{"formula": "La4S4TeSe", "sg": "C2/m, monoclinic", "xc": "DFT (PBEsol)", "average electron effective mass [m0]": 0.70}
{"formula": "Au5BiF8", "sg": "C2/m", "xc": "DFT-LDA", "theoretical VBM–CBM gap [eV]": 0.6}